* adsorbate-free Pd(111), Zn atom (in C2H5Zn; bonded to C, and to 3 Pd of the surface) of the adsorbed product of the step ZnEt2 → ZnEt* + Et*, coverage = 0.95/nm2: r2SCAN+rVV10 (remark: the product may have lower forms) bond length Zn-C 1.96 Å, shortest bond length Zn-Pd (to the surface) 2.49 Å, longest bond length Zn-Pd (to the surface) 2.54 Å, height above the adsorbate-free surface's top heavy atom 1.9 Å